germanium, pair made of P at a substitutional site and S at a substitutional site, at the measured lattice, charge +1, atom: P with 3 Ge at 2.34 to 2.35 Å, part of the defect / r²SCAN / QTAIM atomic charge of P in the ground state: -0.55 e
homogeneous gas-phase protolytic reaction between MoO2(CH3O)Br and CH3OH producing MoO2(CH3O)2 and HBr / ωB97X-D3(BJ) / length of the new molybdenum–oxygen bond in the first reaction product: 1.85 Å / Mayer bond order (MBO) of the newly formed Mo–O bond in the first product: 0.89 / charge on Mo in the first product from Hirshfeld population analysis: 1.00 e / distance between the newly bonded H and Br atoms in the second product: 1.42 Å / second-product Mayer bond order for the newly created H–Br bond: 0.99
3C-silicon carbide (F-43m, cubic), C interstitial, total magnetic moment 1 μB for q = +1 and 2 μB for q = 0 / r²SCAN (remark: the spin is unsure) / mass-weighted atomic displacement between the relaxed +1 and 0 charge states: 0.96 amu^½ Å / maximum ionic displacement between the +1 and 0 charge states: 0.06 Å
V_O defect in the interface region of a-La2O3 on a-HfO2, at a depth of 3.2 Å in amorphous HfO2 from interface 2, 3-fold coordinated by Hf / r²SCAN (remark: one site in one model; a metastable level in HSE06; the glass itself may hold the carrier; the same calculation in HSE06 missed its lab check) / ε(+1/0) − E_VBM, a-La2O3: 2.82 eV
product complex of the gas-phase ligand exchange WH2Cp2 + BCl3 → WHCp2Cl + BHCl2, singlet state / ωB97X-D3(BJ) / d(B–H) for the bond formed by the reaction: 1.19 Å / bond order (Mayer) of the B–H bond formed on going from reactants to products: 0.96
single Ti atom adsorbed on W(110) at a biaxial strain of −3% / transition-state theory on PBEsol with r²SCAN+rVV10's prefactor (remark: not checked against measurements) / hopping rate per path in the easiest direction at 25 °C: 70000 s⁻¹ / hopping rate per path in the easiest direction at 100 °C: 2.4e+06 s⁻¹ / hopping rate per path in the easiest direction at 250 °C: 1.4e+08 s⁻¹ / hopping rate per path in the easiest direction at 400 °C: 1.3e+09 s⁻¹
gas-phase protolysis Ir(acac)(cod) + CH3CH(CH3)OH → Ir(CH3CH(CH3)O)(cod) + Hacac, Hacac: acetylacetone (enol), acac: acetylacetonate, cod: 1,5-cyclooctadiene / collision-limit rate theory on ωB97M-V//ωB97X-D3(BJ) (remark: this method missed its lab check on rates; no saddle was found, and the real rate may be far lower) / upper bound on log10(k∞/cm³ molecule⁻¹ s⁻¹) at 100 °C: -28.5 / upper bound on log10(k∞/cm³ molecule⁻¹ s⁻¹) at 200 °C: -24.4 / upper bound on log10(k∞/cm³ molecule⁻¹ s⁻¹) at 300 °C: -21.7 / upper bound on log10(k∞/cm³ molecule⁻¹ s⁻¹) at 400 °C: -19.8
amorphous phase of In-Ga-Zn-O with 10:1:1 cation stoichiometry, hydroxyl's O at interstitial H (charge +1) / r²SCAN (remark: such values missed their lab check; a learned potential made the glass; some sites aren't minima in HSE06; some sites include a lasting rearrangement of the glass) / average absolute ¹⁷O quadrupole coupling constant C_Q for 28 sites: 5.48 MHz / 28-site minimum of the magnitude of C_Q = eQV_zz/h for O-17: 3.38 MHz / highest absolute value of C_Q(¹⁷O) across 28 sites: 7.27 MHz / spread (1 s.d.) in the absolute value of the nuclear quadrupole coupling constant C_Q of ¹⁷O among 28 sites: 1.08 MHz / mean abs(C_Q) of ¹⁷O over 6 sites coordinated by 2 In: 6.27 MHz / 7-site mean of the magnitude of C_Q = eQV_zz/h for O-17 bound to 2 In and 1 Zn: 5.40 MHz